| Formula | System | Method | Remark | Electron affinity [eV] |
|---|---|---|---|---|
| InGaSeTe | sheet | DFT-LDA | doubtful | 4.21 |